Hg8S6TeSe (space group Pm, monoclinic) was studied in SOGGA, where its formation energy equals -0.2 eV per atom.
In4N2PSb (space group P3m1, trigonal) was studied in PBEsol, where its formation energy equals 0.2 eV per atom.
Ag2PbS3 (space group Cmc21) was studied in AM05 (remark: doubtful: it includes the strain energy of another functional's geometry), where its formation energy equals 0.0 eV per atom.
SiSSe (space group P21/c, monoclinic) was studied in HSE06+D3(BJ), where its formation energy equals -0.7 eV per atom.
Within HSE06, Ni2CuPb (space group I4/mmm) is found to have a formation energy of 0.1 eV per atom.
Within r2SCAN, Ti5VCN5 (space group P3m1, trigonal) is found to have a formation energy of -1.7 eV per atom.
Within HSE06, PtCuAgSb (space group F-43m, cubic) is found to have a formation energy of -0.1 eV per atom.
BaMgAg2 (space group R-3m, rhombohedral) was studied in PET-OMat-S (machine-learned potential), where its formation energy equals -0.3 eV per atom.
Zr3TiAg2Cu2 (space group I4mm, tetragonal) was studied in r2SCAN, where its formation energy equals -0.1 eV per atom.
In experiments on SiC (phase not stated), the formation enthalpy is -65.3 kJ/mol, or -0.338 eV/atom (298 K). rock-salt SiC (space group Fm-3m) was studied in SevenNet-l3i5 (machine-learned potential), where its formation energy equals 0.5 eV per atom.
Within r2SCAN+D3(BJ)-ATM, V3Nb3Pt2 (space group Pmm2, orthorhombic) is found to have a formation energy of -0.4 eV per atom.
Within r2SCAN, Ba4Zr3O10 (space group I4/mmm, tetragonal) is found to have a formation energy of -3.5 eV per atom.
Ti3HfC3N (space group Amm2, orthorhombic) was studied in PBEsol, where its formation energy equals -1.2 eV per atom.
Within PBEsol, Sn3Ge8C (space group P3m1, trigonal) is found to have a formation energy of 0.3 eV per atom.
Within SOGGA11, Sc6TeO12 (space group R-3) is found to have a formation energy of -2.6 eV per atom.
Ba4Ca4GaSn3 (space group P1, triclinic) was studied in PBEsol, where its formation energy equals -0.4 eV per atom.
Within r2SCAN-L, PbPtS3Te (space group P3m1) (remark: doubtful: it includes the strain energy of another functional's geometry) is found to have a formation energy of -0.2 eV per atom.
In2Ga2N3Sb (space group Pm) was studied in LDA (remark: doubtful: it includes the strain energy of another functional's geometry), where its formation energy equals -0.1 eV per atom.
Within vdW-DF3-opt1, ZnTl2SnAs4 (space group I-42m, tetragonal) is found to have a formation energy of 0.0 eV per atom.
Within PBEsol, Cu2GaBTe3Se (space group P1, triclinic) is found to have a formation energy of -0.1 eV per atom.
TaFePtPd (space group I-4m2, tetragonal) was studied in PET-OMat-S (machine-learned potential), where its formation energy equals -0.4 eV per atom.
Within r2SCAN, Sc4GaN5 (space group R-3m) is found to have a formation energy of -1.8 eV per atom.
Within PBEsol, La2Pd2GeAs (space group P-6m2, hexagonal) is found to have a formation energy of -1.1 eV per atom.
Hf2TaReS4Se4 (space group C2/m, monoclinic) was studied in r2SCAN+D3(BJ), where its formation energy equals -1.1 eV per atom.
Within AM05, RbCd2BO3BrCl (space group R3, rhombohedral) is found to have a formation energy of -1.6 eV per atom.
Within LDA, MoPt6Zn (space group P4/mmm) (remark: doubtful: it includes the strain energy of another functional's geometry) is found to have a formation energy of -0.3 eV per atom.
Within r2SCAN, Sr2Co2GaGe (space group P4mm) (remark: doubtful: it relaxed to a cell whose proportions differ from the given one's by over 8%) is found to have a formation energy of -0.3 eV per atom.
Hf3MoRu2 (space group P4/mmm, tetragonal) was studied in MACE-MPA-0 (machine-learned potential), where its formation energy equals -0.6 eV per atom.
Within HSE06, Hf2Ti2Ru (space group R-3m) is found to have a formation energy of -0.5 eV per atom.
Au3As (space group Pm-3m, cubic) was studied in r2SCAN+SOC, where its formation energy equals 0.4 eV per atom.
Experiment gives ZnSeO4 (phase not stated) a formation enthalpy of -664.73 kJ/mol (298.15 K, solution calorimetry). Within optB86b-vdW, zinc selenate (space group I41/a, tetragonal) (remark: doubtful: it includes the strain energy of another functional's geometry) is found to have a formation energy of -1.0 eV per atom.
CsBe4P3 (space group P4/mmm, tetragonal) was studied in r2SCAN, where its formation energy equals -0.5 eV per atom.